First-principles data

Cu15Sb4BTe20 [I-4] (slab: large) was studied in RPBE (remark: +0.74 eV on another face), where its adsorption energy of H2O less that of NH3 by RPBE equals 0.30 eV.